- freestanding (-111)-oriented monoclinic ZrO2 (P21/c) thin film with a thickness of 6 cation layers, bare, doped with 2 In for Zr and 1 O vacancy per 44 Å² cell, dopants in the second cation layer: r2SCAN on r2SCAN+rVV10 geometries (remark: the same calculation in r2SCAN+rVV10 missed its lab check; includes a move of the O vacancy to the surface) segregation energy from the film's middle (negative if favorable) -0.275 eV per In
- Pca2_1 Hf0.5Zr0.5O2 (001) slab in vacuum (6 cation layers), polar axis c, Hf and Zr in alternate planes, 1×2 cell, with 2 × (OH⁻ added on the positive face and H⁺ added on the negative face), doped with 2 In for Hf and 1 O vacancy per 53 Å² cell, dopants in the outermost cation layer at the polarization's negative face: r2SCAN on r2SCAN+rVV10 geometries (remark: the same calculation in r2SCAN+rVV10 missed its lab check; includes a lasting rearrangement of the host; includes a rearrangement of a face with the dopants in the middle) segregation energy from the film's middle (negative if favorable) -0.390 eV per In
- free-standing wz-GaN(0001) (bulk space group P6_3mc, thickness of 7 cation layers), 2×2 cell, with 3 × (OH⁻ added on the positive face and H⁺ added on the negative face), doped with 1 In for Ga per 35 Å² cell, dopants in the outermost cation layer at the polarization's positive face: one-shot HSE06 on r2SCAN+rVV10 orbitals and geometries (remark: the same calculation in r2SCAN+rVV10 missed its lab check) segregation energy from the film's middle (negative if favorable) -1.329 eV per In
- freestanding Ga2O3 membrane with (100) faces and 6 cation layers, taken from the β polymorph (C2/m), indexed on a 12.2 × 3.0 × 5.8 Å cell, 2×1 cell, bare, doped with 1 In for Ga per 35 Å² cell, dopants in the outermost cation layer: r2SCAN+rVV10 (remark: this method missed its lab check) segregation energy from the film's middle (negative if favorable) -0.415 eV per In